First-principles data

1. zinc gallium tin oxide (ZnGa2SnO6) (R3, No. 146): PBEsol ΔH_f -1.77 eV atom⁻¹
2. Mg2Cd2S3Se (Pmm2, No. 25): r²SCAN average volume per atom 24.8 Å^3/atom
3. intermetallic TaMoNiAl (F-43m, No. 216), [001] axis strained uniaxially by +1.5%: vdW-DF-C09 average volume per atom 14.6 Å^3/atom
4. C56H62Ge2 (P-1, No. 2): rVV10 ΔH_f -0.10 eV atom⁻¹
5. Ge2Te (Cmcm, No. 63), fixed Si2Te cell: r2SCAN+rVV10 mean nearest-neighbour distance 2.470 Å, mean distance d_avg of the 4 nearest atoms from the Ge site 2.460 Å
6. sodium manganese tin selenide (Na2MnSnSe4) (I-4, No. 82), uniaxial strain ∥ [001]: +2.4%, transverse dimensions constant: PBEsol+DMFT largest lasting magnetic moment of any d shell in the paramagnetic regime 4.745 μB, max. instantaneous d moment 4.773 μB
7. zirconium tantalum silicide (Zr3Ta3Si4) (Amm2, No. 38): LAK (remark: doubtful: it includes the strain energy of another functional's geometry) ΔH_f -0.78 eV atom⁻¹
8. Ga3AlNSb3 (Pmm2, No. 25): r2SCAN+rVV10 (remark: doubtful: it includes the strain energy of another functional's geometry) ΔH_f -0.07 eV atom⁻¹
9. phi-AgIn2, [001] axis strained uniaxially by -0.75%: r2SCAN+SOC density of states within about 0.2 eV of the Fermi energy 0.383 states/eV per atom
10. lanthanum zirconium oxide (La2Zr2O7) (C2/m, No. 12): MGGAC computed lowest direct bandgap 5.002 eV
11. HfCrN (P4/nmm), +1% uniaxial strain along [001]: HSE06 computed bandgap 0.00 eV
12. BaNiGe2 (Cmcm): r²SCAN bulk modulus B 69 GPa
13. VCu3 (Pm-3m), on the lattice of VIr3: WC total magnetic moment per atom 0.77 μB/atom
14. Ca4N2Se (Cmcm, No. 63): PBEsol computed bandgap 0.86 eV
15. wurtzite ZnS (P63mc, No. 186), initially wurtzite: evGW@r2SCAN computed bandgap 4.02 eV; vs expt.: band gap = 3.91 eV (2H, 2 K, gap at Gamma)
16. intermetallic MgAu2Ga (Fm-3m, No. 225), +2.4% (001) biaxial strain, out-of-plane dimension fixed: PET-MAD-S 1.6 (machine-learned potential) elastic strain energy 9.614 meV/atom, average in-plane normal stress (+ tensile, − compressive) 3.505 GPa
17. ReSTe (F-43m): SCAN0 computed bandgap 1.25 eV
18. FeCo4Ni (P6/mmm): rVV10 total magnetic moment per atom 1.63 μB/atom
19. Sr4Ca2SnGeSe8 (C2/m): mBEEF (remark: doubtful: it includes the strain energy of another functional's geometry) ΔH_f -1.70 eV atom⁻¹
20. Bi3S3O2 (I4/mmm, No. 139), pressurized to 1 GPa: rev-vdW-DF2 (remark: doubtful: the gap is so narrow that the bands may be inverted) effective mass of electrons 0.22 m_0
21. EuPt (Cmcm): PET-OMat-S (machine-learned potential) average volume per atom 24.7 Å^3/atom
22. InAlB2P4 (P3m1, No. 156): r²SCAN average volume per atom 17.0 Å^3/atom
23. aluminum gallium nitride (AlGaN2) (P3m1, No. 156), P3m1 site ordering, fraction of unlike pairs = 50%: PET-MAD-S 1.6+D3(BJ) (machine-learned potential) E_rel (reference: P3m1 ordering, 25% unlike pairs) -0.339 meV/atom
24. intermetallic MnIr2Zn (Fm-3m, No. 225): MS-PBEl (remark: not the ground state) average volume per atom 13.3 Å^3/atom
25. RbSc5Te4Se4 (Cm): revPBE0 computed bandgap 2.03 eV
26. lanthanum titanium platinum germanide (LaTiPt2Ge2) (P-3m1, No. 164), fixed LaTiNi2Ge2 cell: HSE06 density of states within about 0.2 eV of the Fermi energy 0.350 states/eV per atom
27. intermetallic NbCo2Al (P4/mmm, No. 123): PBEsol (remark: without LO-TO splitting) maximum zone-center phonon frequency (no LO-TO splitting) 351 cm⁻¹
28. intermetallic Co4Ni3Cu (P2/m, No. 10): EAM (force field) average volume per atom 11.1 Å^3/atom
29. In4Al2Sb3As3 (P-4m2, No. 115), +2.4% (001) biaxial strain, out-of-plane dimension fixed: HSE06 computed lowest direct bandgap 0.205 eV, median optical transition energy 3.597 eV
30. intermetallic Ru2ZnGa (I4/mmm, No. 139): PBEsol density ρ 10.18 g/cm3, mean nearest-neighbour distance 2.567 Å, cell length a 3.628 Å, unit-cell edge length c 16.73 Å, mean distance d_avg of the 12 nearest atoms from the Ru site 2.685 Å
31. C6H2B2Cl2S4 (P-1), at 2 GPa: rVV10 average volume per atom 15.0 Å^3/atom
32. V7Rh (I4/mmm), -2% biaxial strain in the (001) plane: r²SCAN cell length a 4.125 Å, unit-cell edge length c 12.15 Å, density ρ 7.379 g/cm3, mean nearest-neighbour distance 2.531 Å, shortest V–neighbor distance in the first coordination shell 2.517 Å, longest V bond length in the first coordination shell 3.096 Å